According to r2SCAN, a neutral Zr monovacancy (VZr) (site 2 of 3) in trigonal Zr<sub>3</sub>TiC<sub>2</sub>Sn<sub>2</sub> (P3m1) (32-atom simulation cell, with respect to the elemental phases) has an E<sub>f</sub> of 4.08 eV.
According to LDA, a neutral N interstitial in IrRh2Al8 (P1) (33-atom cell, from the pure elements) (remark: doubtful: it includes the strain energy of another functional's geometry) has an E<sub>f</sub> of -1.17 eV.
At the r2SCAN level, a neutral Pd vacancy in CaPd2Ag4 (I4/mmm) (28-atom cell, from the pure elements) shows an E<sub>f</sub> of 1.52 eV.
At the vdW-DF2 level, a neutral Fe vacancy in MnFe2PtNi12 (I4/mmm) (32-atom cell, from the pure elements) (remark: doubtful: it includes the strain energy of another functional's geometry) shows an E<sub>f</sub> of 0.68 eV.
According to PBEsol, a neutral Zr-on-Ru antisite defect (ZrRu) (next to 4 Hf and 4 Zr) in orthorhombic ordered Hf<sub>0.75</sub>Zr<sub>0.25</sub>Ru (Pmmm) (32-atom simulation cell, with respect to the elemental phases) has an E<sub>f</sub> of 2.53 eV.
According to SevenNet-l3i5 (machine-learned potential), a neutral Fe-on-Ni antisite in Zr2Fe3Ni (R-3m) (24-atom cell, from the pure elements) (remark: not the ground state) has an E<sub>f</sub> of -0.07 eV.
At the HSE06 level, a neutral Ir-on-Fe antisite in Sc2Fe3Ir (R-3m) (24-atom cell, from the pure elements) (remark: doubtful: it includes the strain energy of another functional's geometry) shows an E<sub>f</sub> of -1.21 eV.
At the r2SCAN level, a neutral Mg monovacancy (VMg) (site 1 of 2) in monoclinic Zn<sub>2</sub>HgMg<sub>2</sub>S<sub>5</sub> (Cm) (30-atom simulation cell, with respect to the elemental phases) (remark: doubtful: it includes the strain energy of another functional's geometry) shows an E<sub>f</sub> of 5.89 eV.
According to MACE-MPA-0 (machine-learned potential), a neutral Si monovacancy (VSi) in tetragonal Au<sub>6</sub>Si (P4/mmm) (Si-rich environment, 28 atoms per supercell) has an E<sub>f</sub> of 0.65 eV.
According to PBEsol, a neutral Nb-on-Ti antisite defect (NbTi) (site 2 of 2) in rhombohedral Nb<sub>2</sub>HfTi<sub>2</sub>C<sub>5</sub> (R3m) (40-atom simulation cell, with respect to the elemental phases) has an E<sub>f</sub> of 0.40 eV.
At the r2SCAN level, a neutral Pd-on-Mg antisite in MgPd4Sb (C2/m) (36-atom cell, from the pure elements) (remark: doubtful: it includes the strain energy of another functional's geometry) shows an E<sub>f</sub> of 1.10 eV.
At the LDA level, a neutral O vacancy (next to 1 Hf and 2 Ti) in HfWTi2O8 (C222) (36-atom cell, from the pure elements) (remark: doubtful: it includes the strain energy of another functional's geometry) shows an E<sub>f</sub> of 6.82 eV.
At the PBEsol level, a neutral Cu monovacancy (VCu) (next to 8 Al and 3 Pt) in trigonal Al<sub>6</sub>Cu<sub>2</sub>NiPt (P3m1) (30-atom simulation cell, with respect to the elemental phases) shows an E<sub>f</sub> of 0.76 eV.
According to PBEsol, a neutral Bi-on-Te antisite defect (BiTe) in monoclinic BiLa<sub>4</sub>As<sub>2</sub>Te (P2/m) (32-atom simulation cell, with respect to the elemental phases) has an E<sub>f</sub> of 1.41 eV.
At the HSE06 level, a neutral Ag-on-Hf antisite defect (AgHf) in cubic AgCo<sub>4</sub>Hf (F-43m) (24-atom simulation cell, with respect to the elemental phases) (remark: doubtful: it includes the strain energy of another functional's geometry) shows an E<sub>f</sub> of 1.06 eV.
According to PBEsol, a neutral In-on-Ta antisite defect (InTa) in cubic InFe<sub>4</sub>Ta (F-43m) (24-atom simulation cell, with respect to the elemental phases) has an E<sub>f</sub> of 1.62 eV.
At the LDA level, a neutral P-on-Mn antisite defect (PMn) (site 2 of 2) in orthorhombic ordered MnP<sub>0.5</sub>As<sub>0.5</sub> (Pmn2<sub>1</sub>) (32-atom simulation cell, with respect to the elemental phases) (remark: doubtful: it includes the strain energy of another functional's geometry) shows an E<sub>f</sub> of 2.41 eV.
At the r²SCAN+SOC level, a neutral Ta monovacancy (VTa) (13-fold site) in tetragonal Ta<sub>5</sub>Sb<sub>4</sub> (I4/m) (Sb-rich environment, 27 atoms per supercell) (remark: doubtful: it includes the strain energy of another functional's geometry) shows an E<sub>f</sub> of 1.41 eV.
According to r2SCAN, a neutral As monovacancy (VAs) (4-fold site) in trigonal CdCuLaAs<sub>2</sub> (P3m1) (45-atom simulation cell, with respect to the elemental phases) (remark: doubtful) has an E<sub>f</sub> of 2.75 eV.
At the r2SCAN level, a neutral Ag monovacancy (VAg) in orthorhombic ZrAgScS<sub>4</sub> (Imma) (28-atom simulation cell, with respect to the elemental phases) shows an E<sub>f</sub> of 1.31 eV.
At the PBEsol level, a neutral P monovacancy (VP) in a sheet of GeP (P-rich environment, 48 atoms per supercell) (remark: doubtful: a missing or small moment may come from starting with too little spin, or none) shows an E<sub>f</sub> of 1.96 eV.
At the PET-OMat-S (machine-learned potential) level, a neutral Cl-on-S antisite defect (ClS) in rhombohedral ZrSHCl (R3m) (28-atom simulation cell, with respect to the elemental phases) (remark: doubtful: it includes the strain energy of another functional's geometry) shows an E<sub>f</sub> of -0.66 eV.
According to PBEsol, a neutral Mn monovacancy (VMn) (next to 4 Fe and 4 Mn) in cubic FeMn<sub>2</sub>As (F-43m) (32-atom simulation cell, with respect to the elemental phases) (remark: doubtful) has an E<sub>f</sub> of 0.31 eV.
According to PBEsol, a neutral native Cd interstitial (Cd<sub>i</sub>) in monoclinic CdAgKS<sub>2</sub> (P2/c) (30-atom simulation cell, with respect to the elemental phases) has an E<sub>f</sub> of 1.70 eV.
According to r2SCAN, a neutral Mg monovacancy (VMg) (site 2 of 3) in rhombohedral Ta<sub>3</sub>Mg<sub>5</sub>N<sub>8</sub> (R-3m) (32-atom simulation cell, with respect to the elemental phases) has an E<sub>f</sub> of 3.04 eV.
At the PBEsol level, a neutral Cu monovacancy (VCu) in tetragonal GaCuPt<sub>2</sub> (I4/mmm) (32-atom simulation cell, with respect to the elemental phases) shows an E<sub>f</sub> of 0.66 eV.
According to HSE06, neutral B in an interstitial position (B<sub>i</sub>) in cubic Mo<sub>15</sub>Nb (Pm-3m) (Nb-rich environment, 32 atoms per supercell) (remark: doubtful: it includes the strain energy of another functional's geometry) has an E<sub>f</sub> of 1.57 eV.
According to PBEsol, a neutral Au-on-vanadium antisite defect (Au<sub>V</sub>) in tetragonal Au<sub>2</sub>VTi<sub>5</sub> (P-4m2) (32-atom simulation cell, with respect to the elemental phases) has an E<sub>f</sub> of -0.26 eV.
According to MACE-MPA-0 (machine-learned potential), a neutral Al-on-Nb antisite in Nb2NiAl3 (P63/mmc) (36-atom cell, from the pure elements) has an E<sub>f</sub> of 1.21 eV.
According to HSE06, a neutral O monovacancy (VO) in orthorhombic Ti<sub>4</sub>C<sub>3</sub>O (Cmmm) (32-atom simulation cell, with respect to the elemental phases) (remark: doubtful: it includes the strain energy of another functional's geometry) has an E<sub>f</sub> of 4.68 eV.
According to PBEsol, a neutral Ta-on-Nb antisite defect (TaNb) (site 3 of 4) in monoclinic Nb<sub>4</sub>Ta<sub>4</sub>AsP<sub>7</sub> (Cm) (32-atom simulation cell, with respect to the elemental phases) has an E<sub>f</sub> of 0.15 eV.
According to r²SCAN-L, a neutral Al monovacancy (VAl) (8-fold site) in trigonal Al<sub>2</sub>Cu<sub>2</sub>Pt (P3m1) (30-atom simulation cell, with respect to the elemental phases) (remark: doubtful: it includes the strain energy of another functional's geometry) has an E<sub>f</sub> of 1.73 eV.